Computed values

## rutile-structured TiO₂ with Ti-site co-substitution of 2 Sc and 1 Mo per 8-f.u. supercell, lowest-energy ordering found, stress-free Imm2 structure, ideal rutile setting with a ≤ b
PBEsol on r2SCAN+rVV10 geometries results
remark: not checked against measurements
average scandium Born charge along a: 4.68 e
⟨Z*bb⟩ of Sc: 4.68 e
average c-axis Born charge of scandium: 5.06 e
average oxygen Born charge along a: -2.66 e
⟨Z*bb⟩ of O: -2.66 e
average c-axis Born charge of oxygen: -3.07 e